With HSE06, we obtain for Ir₂MnHf₃ (space group P4/mmm) a density of states N(E) averaged over approximately E_F ± 0.4 eV of 0.328 states/eV per atom.